As-for-Si substitution at plane 1, site 1 (4-fold coordinated by Si) in a-Ti0.33Si0.67-on-Si contact sample 3; HSE06 + SOC; segregation energy ΔE_seg vs. bulk -0.78 eV; shift in the Schottky barrier for electrons -0.360 eV
Si hopping along Si⁰-Si²⁺-O at a Si(110)/SiO2 interface, model G (entry 40: Si-Si 2.35 Å, Si-O-Si 145°) at -3.0% strain; HSE06 (VASP, on relaxed structures, arrangements: 3); formation energy referenced to the atom in crystalline Si 2.70 eV
Si hopping along Si³⁺-Ge(for O)-Si⁴⁺ at a Si(001)/SiO2 interface, model A (across 1: Si-O-Si 118°) at +0.3% strain; PET-MAD (a learned potential); net energy change on hopping -0.580 eV
Sn-for-Si substitution at plane 5, site 1 (4-fold coordinated by Si) in a-Mo0.33Si0.67-on-Si contact sample 3; r2SCAN (VASP, relaxed, force limit: 0.01, spin orbit: False); segregation energy ΔE_seg vs. bulk 0.07 eV; shift in the Schottky barrier for electrons -0.024 eV; volume change on adding the dopant 7.33 Å3
hop of sulfur along the 144° Si(II)–O–Si(III) linkage (site 28) in Si(110)/SiO2 interface model C; HSE06 (CP2K, on relaxed structures); formation energy referenced to the atom in crystalline Si 0.26 eV
P-for-Si substitution at plane 5, site 1 (4-fold coordinated by Si) in a-Ti0.50Si0.50-on-Si contact sample 17; r2SCAN (VASP, unrelaxed, k points: 6); segregation energy ΔE_seg vs. bulk -0.36 eV; shift in the Schottky barrier for electrons -0.831 eV
As substituting for Ge in plane 2 (site 3, 1 Ge and 3 Si neighbors) at the a-Ti0.33(Si,Ge)0.67/Si0.5Ge0.5 interface, sample 3; r²SCAN; volume change on adding the dopant -1.82 Å3; remaining energy difference once the dopant is removed 0.00055 eV; magnitude of the residual volume change ΔV_res after dopant removal 0.20 Å3
Cu Σ17(223) GB (configuration 2) with S substituting for Cu at the loose site; r²SCAN; GB segregation energy E_seg per defect -0.45 eV; γGB 0.64 J/m^2; excess volume 0.870 Å; area-specific resistance 0.556 fΩ m²
Σ3(111) grain boundary in Cu with substitutional O at the tight site (7-fold supercell); r2SCAN (our DFT code, on a learned potential's structure, grain ang: 15, mesh ang: 50, relaxed ang: 10); GB segregation energy E_seg per defect 0.22 eV; γGB 0.12 J/m^2
-2%-strained scandium (0001) surface with adsorbed O atoms; r2SCAN (our DFT code, four layers); E_ads(O) at 1/4 ML -6.73 eV
O-doped Ir Σ19(331) grain boundary (interstitial site 1); HSE06 (our DFT code, on a learned potential's structure, mesh ang: 24); GB segregation energy E_seg per defect -2.41 eV; γGB -0.64 J/m^2
Ga hopping along Si⁰-Si³⁺-O at a rough Si(001)/SiO2 interface (entry 2: Si-Si 2.27 Å, Si-O-Si 124°) with charge +1; HSE06 (VASP, on relaxed structures, cutoff ev: 520, spin orbit: False, test path: True); migration energy barrier 4.11 eV
Sb for Ge in the film (site 6, with 5 Ti, 1 Ge and 1 Si as neighbours) at a contact of amorphous Ti0.50(Si,Ge)0.50 on Si0.5Ge0.5, wide sample 4; a tunnelling model on HSE06 + SOC; log₁₀(ρc in Ω·cm²) -8.79
Ru grain boundary on (21-30) with interstitial hole 1 occupied by O; PET-MAD (a learned potential, grain ang: 18, relaxed ang: 12); GB segregation energy E_seg per defect -1.69 eV; excess volume 0.369 Å
+1%-strained platinum (111) surface with adsorbed O atoms; r2SCAN (our DFT code, four layers); E_ads(O) at 1/4 ML -1.33 eV; change in work function at a coverage of 1/4 monolayer 0.11 eV
wide sample 10 of the Si/amorphous Ti0.50Si0.50 junction with Si replaced by In at site 10 of the film (coordination shell of 4 Ti and 3 Si); a tunnelling model on HSE06 + SOC; log₁₀(ρc in Ω·cm²) -8.51
AlH insertion step at the H3CH2Si–OH bond; CCSD(T) at the basis limit; energy of the insertion transition state relative to the free reactants 17.74 kJ/mol; energy change of the reaction -153.85 kJ/mol
Σ17(334) grain boundary in Mo with S substituted at the loose site and C at the tight site; r2SCAN (our DFT code, on a learned potential's structure); area-specific resistance 1.131 fΩ m²
AlF insertion step at the H3Si–SH bond; MP2 (PySCF, basis: jul-cc-pV(5+d)Z); energy change of the reaction -121.39 kJ/mol
a Σ3(111) grain boundary in W with S for its tight atom, in a 2-fold cell; r2SCAN (our DFT code, on a learned potential's structure, mesh ang: 24, spin orbit: True); GB segregation energy E_seg per defect -2.57 eV
Al for Si in plane 1 (site 1, with 3 Ti, 2 Ge and 1 Si as neighbours) at a contact of amorphous Ti0.62(Si,Ge)0.38 on Si0.5Ge0.5, sample 3; r²SCAN; volume change on adding the dopant 3.81 Å3; remaining energy difference once the dopant is removed 0.00046 eV; magnitude of the residual volume change ΔV_res after dopant removal 0.0063 Å3
a Σ11(113) grain boundary in Cu with C in hole 1, in a 2-fold cell; r2SCAN (VASP, on a learned potential's structure, cutoff ev: 450, mesh ang: 32); GB segregation energy E_seg per defect -0.85 eV; γGB -0.28 J/m^2
a Σ5(310) grain boundary in Mo with its tight atom taken out; r2SCAN (our DFT code, on a learned potential's structure, grain ang: 20, mesh ang: 45, relaxed ang: 14); GB segregation energy E_seg per defect -3.10 eV; γGB 1.84 J/m^2
Σ13(320) CSL boundary in Cu decorated with C both in interstitial void 1 and in place of the roomy-site Cu atom, and with O in interstitial void 3; r2SCAN (our DFT code, on a learned potential's structure, cutoff ev: 520, mesh ang: 30, transmission mesh ang: 130); area-specific resistance 1.701 fΩ m²
-1.3%-strained zirconium (0001) surface with adsorbed O atoms; the mean of r2SCAN and BEEF-vdW; E_ads(O) at 1/4 ML -5.96 eV; O adsorption energy (θ = 1/4 → 1/2 ML) -5.79 eV; energy of adsorption of additional oxygen from 1/2 up to 1 monolayer coverage -5.13 eV; layer inversion energy for the two outermost layers under adsorbed oxygen 0.00 eV per atom
oxygen on a +1% strained rhodium (111) surface with a layer of iridium just beneath the top atomic layer; BEEF-vdW (VASP, free layers: 2, k points: 12, layers: 4); E_ads(O) at 1/4 ML -1.82 eV; O adsorption energy (θ = 1/4 → 1/2 ML) -1.43 eV
oxygen on the (0001) face of titanium after a 172-langmuir dose of O2 at 400 K; r2SCAN (VASP); differential adsorption energy of atomic oxygen at the coverage reached -4.74 eV; E_ads,avg(O) -5.82 eV
P hopping along Si⁴⁺-O-Si⁴⁺ in amorphous SiO2, model F (across 5: Si-O-Si 117°) with charge +1; r2SCAN (VASP, relaxed, arrangements: 3); E_f (relative to the atom in c-Si and the same-charge host) 2.48 eV
W Σ3(112) grain boundary with Si substituted at the tight site; r2SCAN (our DFT code, on a learned potential's structure, grain ang: 11, mesh ang: 32); GB segregation energy E_seg per defect -0.38 eV; γGB 0.36 J/m^2
Ga(CH3) insertion step at the H3Si–SiH3 bond; CCSD(T) (Psi4, basis: cc-pV(T+d)Z); singlet–triplet gap of the inserting species 216.87 kJ/mol
O/Tc(1 ML)/Re(0001) (ε = -2%); HSE06 (our DFT code, free layers: 2, k points: 12, layers: 4); E_ads(O) at 1/4 ML -3.64 eV; O adsorption energy (θ = 1/4 → 1/2 ML) -3.23 eV; change in work function at a coverage of 1/4 monolayer 0.41 eV
As hopping along Si²⁺-NH(for O)-Si⁴⁺ at a rough Si(001)/SiO2 interface (across 6: Si-O-Si 132°); HSE; migration energy barrier 1.72 eV